We ran DFT (PBEsol) on Si2GeO6 (C222) (-1% biaxial strain in the (010) plane) and found that its effective mass of electrons is 0.55 m_e.

We ran PBEsol+D3 on MgS (P63mc) (-1.5% uniaxial strain along [1-100]) and found that its effective mass of electrons is 0.25 m_e.

When W4S7Se (P3m1, no. 156) (+1.8% shear deformation between [1-100] and [0001]) is calculated with GFN1-xTB (tight binding), the effective mass of electrons is 0.60 m_e.

We ran DFT (PBEsol) on Cd5SSe4 (R3m) (+2% biaxial strain in the (001) plane) and found that its effective mass of electrons is 0.05 m_e.